DFT results

- Al (Fm-3m, #225), interstitial N paired with F sitting off-centre in the Al vacancy, 108-site supercell, pair separation 2.69 Å, 1 common host neighbor, F coordinated by 3 Al and N by 4 Al: r2SCAN nearest N–Al separation 1.84 angstrom